Calculations on Re2C (P6_3/mmc) with PBEsol+SOC (remark: doubtful: it includes the strain energy of another functional's geometry) yield an enthalpy of formation of -0.08 eV/atom.
With PBE, we obtain for the (100) facet of YRu2Si2 (I4/mmm) (4.1-Å-thick slab) a N(E) within ~0.2 eV of E_F of 0.896 states/eV per atom.
With PBE, we obtain for NbReSi (P31m) an a of 6.864 angstrom and a c lattice constant of 3.314 angstrom.
Calculations on a nanosheet of WMo2S6 (Cm) (1L) with PET-OMat-S+D3(BJ) (machine-learned potential) yield a cleavage energy E_cl of 0.49 J m-2.
With PBE+D3, we obtain for the (11-20) facet of LaLuO3 (P3m1) (3.8-Å-thick slab) a computed band gap E_g of 2.86 eV. Experiment gives bulk LaLuO3 (perovskite, Pnma) an optical gap of 5.6 eV.
Calculations on a neutral Sn vacancy in Li4Cd2PbSn (R-3m) (simulation box of 32 atoms) with PBE yield a N(E) within ~0.4 eV of E_F of 0.316 states/eV per atom.
With GFN1-xTB (tight binding), we obtain for In2Ga3AlP6 (Pm) a transverse acoustic velocity v_T in polycrystalline form of 2.923 km/s and a Debye temperature from elastic constants of 340.6 K.
Calculations on a neutral Na-on-Ce antisite in NaBaCeAsO6 (F-43m) (40-atom cell) with PBE (remark: doubtful: the moment doesn't fit the electron count, so bands are partly filled on this k-mesh) yield a total spin magnetic moment of the cell of 2.336 Bohr magnetons and a highest spin moment of any atom of 0.144 Bohr magnetons.